Compound; Space group; Method; Result
AlMg2Si2; #127; DFT (r2SCAN); "reflectance (λ = 450 nm) 68 %; reflectance (λ = 550 nm) 60 %; reflectance (λ = 633 nm) 50 %; reflectance (λ = 650 nm) 49 %"
Mg2MnPuO6; R3; r2SCAN+U; "ΔE_hull 167 meV per atom; density 6.59 g/cc"
Mg2FeO4; Cmmm; r2SCAN+U shifted to the HSE06 gap; "direct absorption edge (α = 1 μm⁻¹) 3.20 eV; computed optical absorption onset relative to Eg 0.14 eV; direct absorption edge (α = 10 μm⁻¹) 3.58 eV; 589 nm absorption coefficient due to k-conserving transitions 0.00 per μm; ideal solar cell efficiency for a 0.5 μm thick absorber with direct absorption only 2.6 %"
O8Pu3Y; #166; r2SCAN+U; "reflectance (λ = 450 nm) 18 %; reflectance (λ = 550 nm) 21 %; reflectance (λ = 633 nm) 19 %; reflectance (λ = 650 nm) 18 %"
GaNiTe2; #122; r2SCAN+rVV10; "absolute value of the spin moment μS at the Ni site (SOC included) 0.40 μB; total spin mag. moment incl. SO coupling 0.53 μB per formula unit"
Hf5Al11; P4mm; DFT (r2SCAN); average volume per atom 17.3 A^3/atom
Au3Ba2Bi4Zn; #115; r2SCAN+rVV10; computed band gap Eg 0.00 eV
AgAuSn6; #148; DFT (r2SCAN); "unscreened Drude plasma frequency ħω_p 6.81 eV; smallest principal value of unscreened ħω_p 6.70 eV; lowest plasmon energy 12.54 eV; plasmonic quality factor −ε1/ε2 at 633 nm 1.3; solar absorptivity of the opaque material 17 %; T_lum (film thickness 10 nm) 14 %"
CaTiMo(PO4)3; R3c; r2SCAN+U; "Vzz at the Ca nucleus -4.59 ×10²¹ V/m²; calcium electric field gradient (EFG) asymmetry parameter 0.00; abs(CQ) for Ca 4.53 MHz; highest ν_NQR(Ca) 0.971 MHz; Vzz at the Ti nucleus -0.38 ×10²¹ V/m²; titanium electric field gradient (EFG) asymmetry parameter 0.00"
Fe2Pd2PtRh; #26; DFT (r2SCAN); "worst-axis ρ0λ 20.8 ×10⁻¹⁶ Ω m²; current spin polarisation P 76 %"
Ca2MgRh2In3; Cm; DFT (r2SCAN); "imaginary dielectric function ε2 (interband only) at 0.5 eV 69; imaginary dielectric function ε2 (interband only) at 0.75 eV 46; imaginary dielectric function ε2 (interband only) at 1 eV 31; imaginary dielectric function ε2 (interband only) at 1.25 eV 25; imaginary dielectric function ε2 (interband only) at 1.5 eV 19; imaginary dielectric function ε2 (interband only) at 2 eV 12"
Mn2N6Sr5; #15; DFT (r2SCAN); TCW -487 K